amorphous InGaZnO4 (cooled at 3 K/ps), O atom (bonded to 1 In and 2 Ga; 2.77 Å from the defect) at interstitial H (charge -1; as a hydroxyl; nearest metals Ga at 2.3 Å, Ga at 2.5 Å, In at 2.7 Å, In at 2.9 Å and Ga at 2.9 Å) by r2SCAN meta-GGA (remark: such values missed their lab check; a learned potential made the glass; it may ionize in a larger cell; metals trap two of the electrons, and in HSE06 such forms are almost never as stable as charge +1; includes a lasting rearrangement of the glass) -> quadrupole coupling C_Q of ¹⁷O 5.73 MHz, field-gradient asymmetry η 0.45